First-principles data

HSE06 run on CaTi2Au3 (P4/mmm) (remark: doubtful) finished: ΔEf = -0.5 eV atom⁻¹
HSE06 run on PdSi2P3 (Imm2), on the lattice of NiSi2P3 finished: theoretical Eg = 0.0 eV
LDA run on MgCdZnTe2Se (C2) finished: V/N = 29 Å³/atom
LDA run on Pb3Si2 (R-3m) finished: D(E) averaged from about 0.2 eV below to about 0.2 eV above EF = 0.112 states/eV per atom, G_Hill = 26.05 GPa, modulus of elasticity (Hill average) = 66.26 GPa, stiffness matrix element C11 = 87.45 GPa, stiffness matrix element C12 = 31.88 GPa, stiffness matrix element C13 = 25.88 GPa
vdW-DF-C09 run on B2 ScAl finished: D(E) averaged from about 0.4 eV below to about 0.4 eV above EF = 0.500 states/eV per atom
LDA run on MgScNi (I4mm) finished: V/N = 17 Å³/atom
HSE06 run on In2AlAs2Bi (Imm2) (remark: doubtful: it includes the strain energy of another functional's geometry) finished: ΔEf = -0.3 eV atom⁻¹
PBEsol run on HfZrTaCu (I4/mmm) finished: D(E) averaged from about 0.4 eV below to about 0.4 eV above EF = 0.940 states/eV per atom, G_Hill = 38.27 GPa, modulus of elasticity (Hill average) = 105.3 GPa, highest Γ-point phonon frequency of the simulation cell = 190.8 cm⁻¹, ν_VRH = 0.376, longitudinal wave velocity of the polycrystalline aggregate = 4.050 km/s
optB88-vdW run on LaNiGe2Si (I4mm) finished: ΔEf = -0.6 eV atom⁻¹
PET-OMAD-S+D3(BJ) (machine-learned potential) run on HfSn2S6 (R-3), P = 1 GPa (remark: without LO-TO splitting) finished: highest phonon wavenumber at q = 0 (without LO–TO splitting) = 335 cm⁻¹
PBEsol run on Ag2CdSiSeTe3 (Cm), (100)-plane biaxial strain: -2.4% finished: V/N = 28 Å³/atom
optB88-vdW run on SnReS4 (R3m) finished: V/N = 20 Å³/atom